* glassy InGaZnO₄, O atom (neighbours Ga at 1.87 Å (which has 4 O), In at 2.07 Å (5 O), In at 2.13 Å (4 O); 3.26 Å from the defect) at an O vacancy (charge 0; the missing O was bonded to 2 In and 1 Ga; nearest metals In at 1.9 Å, In at 1.9 Å, Ga at 3.0 Å, In at 3.1 Å and Ga at 3.5 Å): r²SCAN with a full core hole (remark: such values missed their lab check; a learned potential made the glass) shift of the onset of the O K-edge absorption (relative to the same atom without the defect) -0.86 eV, shift of the centroid of the O K-edge absorption (relative to the same atom without the defect) 0.25 eV